{"compound": "otherwise H-terminated Si(001)-(2×1)", "system": "reaction AsH2* + H* → AsH* + H2(g) (elimination from an adsorbed fragment; the group's H leaves with the other site's H) at neighbouring atoms of two dimers in one row (Si-AsH2 and Si-H), surface cell area 2.36 nm²", "method": "HSE06-D3(BJ)//r2SCAN+rVV10", "remark": "not checked against measurements; a spin crossing wasn't calculated; its electronic state is in doubt; the path's product lies well above the lowest; the saddle may be that of another motion", "energy barrier of the reverse surface reaction, from adsorbed products [eV]": 0.04}